Simulation summary

formula; symmetry; system; functional; remark; result
the gas-phase ion-pair formation e⁻ + ZnCl2 → ZnCl⁺ + Cl⁻ + e⁻; -; -; B2GP-PLYP-D3(BJ)//ωB97X-D3(BJ); not checked against measurements; 0 K thermochemical threshold energy 9.72 eV
Mo(PF2)2(PF3)3 on the (110) surface of molybdenum; -; -; rev-vdW-DF2; "a bond is so stretched that an adsorbate may be little more than its pieces; some starts fell apart, so it may be short-lived"; "net Bader charge of the adsorbate -1.74 e; Δφ on adsorption at 1.75 nm² per adsorbate 0.57 eV; largest harmonic frequency of the adsorbed species 845 1/cm"
amorphous SiO2 with 4.1 OH per 100 Å² of surface; -; "reaction O-H* + RuCpEt(CO)2 → O-RuEt(CO)2* + CpH (RuCpEt(CO)2 = dicarbonyl(cyclopentadienyl)(ethyl)ruthenium) at a full inhibitor layer of (dimethylamino)trimethylsilane (bound by SiMe3(NMe2) + H* → SiC3H9* + C2H7N; 2.8 per nm²), 1.45 nm² periodic slab model"; ωB97M-V//r2SCAN+rVV10; "not checked against measurements; one patch of a glass that a learned potential made; the separated products may be too high; the slab has a lower form"; overall reaction energy, separated reactants to separated products 2.69 eV
Si(111) covered by 1 ML H (one per top Si atom); -; etch step (*Si)SiBr3 + HF(g) + H2O(g) → *SiH + H2O(g) + SiBr3F(g) (HF breaking the last Si-Si back bond, with H2O as the proton's relay), in-plane supercell area: 1.15 nm2; ωB97M-V//r2SCAN+rVV10 with a CCSD(T) cluster correction; "r2SCAN+rVV10 missed its lab check on barriers; a higher saddle may lie on the way; the saddle covers only a later part of the step"; "reaction barrier with respect to the adsorbed reactant 2.36 eV; energy of the TS referenced to the separated reactants 1.67 eV"
amorphous InGaZnO4 (cooled at 3 K/ps); -; "Zn atom (bonded to 3 O and 1 H; to 4 O without the defect; 1.88 Å from the defect) at an O vacancy holding one H (charge -1; as H on metal; the missing O was bonded to 1 Ga and 2 Zn; nearest metals Ga at 1.8 Å, Zn at 2.0 Å, Zn at 2.7 Å, Ga at 3.0 Å and Ga at 3.3 Å)"; r²SCAN; "not checked against measurements; a learned potential made the glass; metals trap two of the electrons, and in HSE06 such forms are almost never as stable as charge +1; includes a lasting rearrangement of the glass; without the cell's charged background, about 0.2 eV higher per unit of positive charge; with the core hole its sign may differ"; "ΔE_B(Zn 1s, initial state) with respect to the pristine-film Zn average 0.89 eV; ΔE_B(Zn 1s, initial state) with respect to the same site in the defect-free cell 0.65 eV"
shorted FeCAP made of (001)-oriented Pca21 Hf0.5Zr0.5O2 and (111)-oriented, tantalum-terminated TaN electrodes; -; 8 cation planes thick, ordered alloy, rock-salt TaN strained to fit the film, abrupt single-domain model, polarization counted from cubic fluorite, polarized from bottom to top, with one O moved from the film's outermost layer into the electrode at the top interface, one per 79 Å², neutral cell; PBEsol with a finer k-mesh on r2SCAN+rVV10 geometries; "not checked against measurements; an electrode reconstructed; the vacancy moved or changed its form; the defect is spread over several sites; an unfinished lab check has two electrodes in the wrong order"; O transfer energy from the film into the electrode 1.44 eV
reaction AlCpI* → AlI* + (Cp)* on Al-terminated Al3Ti(110); -; -; harmonic transition-state theory on optB88-vdW//rev-vdW-DF2; the same calculation in rev-vdW-DF2 missed its lab check on barriers; "log10(k_f/s⁻¹) at 200 °C 7.2; log10(k_f/s⁻¹) at 300 °C 8.1; log10(k_f/s⁻¹) at 400 °C 8.8; log10 of the backward rate constant in site⁻¹ s⁻¹ at 300 °C and unit coverages 10.7"
trimethyl indium adsorbed on the bare (10-10) facet of AlN; -; undissociated, 1.08 molecules/nm²; r2SCAN+rVV10; "partly dissociated, with a bond stretched by over 18%; at best metastable, as a reacted form is lower in r2SCAN+rVV10"; "deformation energy of the surface 1.58 eV; adsorbate contribution to the deformation energy 3.80 eV; interaction energy (E_int) of the distorted fragments, adsorbate and surface -7.96 eV; nonlocal dispersion component of E_ads -0.49 eV"
gas-phase dissociation In(MeCp)Me2⁻ (rearranged) → In(MeCp)Me⁻ (rearranged) + CH3; -; -; ωB97M-V//ωB97X-D3(BJ); not checked against measurements; ΔE_diss(0 K) 1.30 eV
gaseous ZrF⁺; -; triplet, cation of: zirconium monofluoride; ωB97M-V//ωB97X-D3(BJ); the singlet is spin-contaminated, so the true gap is probably about twice this; E_el(S = 0) − E_el(S = 1) 0.16 eV
gaseous SbS2; -; name: antimony disulfide; ωB97M-V//ωB97X-D3(BJ); "not checked against measurements; spin-contaminated"; ionisation energy (vertical) 9.10 eV
adsorbed Ta(CH3)2 + adsorbed H → adsorbed Ta(CH3) + adsorbed CH4 on Al-terminated Al3Ta(110); -; -; optB88-vdW//rev-vdW-DF2; this method puts whole depositions too far uphill; reaction energy E_rxn, non-interacting separate adsorbates 0.00 eV
a-As2Se3; -; reaction As-As + H2O → As-OH + H-As of one molecule with one As-As bond, at one 2.55 Å bond picked as typical, with the attacked As bonded to 2 Se and 1 As, and the leaving As to 2 Se and 1 As at angles of 101° and 103° to the bond; rev-vdW-DF2 on r2SCAN+rVV10 geometries; "barely checked against measurements; a learned potential made the glass; probably about 0.2 eV too low, to judge by coupled cluster on molecules; the attacked bond doesn't fully break"; "ΔE‡ (relative to the separated gas molecule and glass) 1.67 eV; reaction barrier measured from the molecule's most stable state beside the bond 2.28 eV"
Mn substituting for Al at the Σ3 (112)[1-10] symmetric tilt grain boundary in CsCl-type NiAl; -; 2.49 solute atoms per nm²; r2SCAN + Landauer transport; "this method missed its lab check on pure metals' clean boundaries; the functionals differ widely on the added resistance; what a magnetic solute adds depends strongly on the functional; may not be converged"; "RA_doped − RA_clean 0.081 fΩ m²; Sharvin-corrected specific resistance 0.371 fΩ m²; mean electron reflection probability 28.0 %; specific Landauer conductance (per unit area) 0.7539 ×10¹⁵ S/m²"
MgO; -; H diffusing interstitially, path: the lowest for long-range travel, charge +1; GGA-PBEsol; not checked against measurements; barrier height for migration 0.22 eV
NbAs; I4_1md; unsupported 0.45-nm-thick nanosheet with (112) faces, made, asymmetric slab of 4 atomic layers, Nb-terminated top surface; r²SCAN; "this method missed its lab check on elements' work functions; counted from a Fermi level inside its gap"; average work function of the top and bottom surfaces 4.60 eV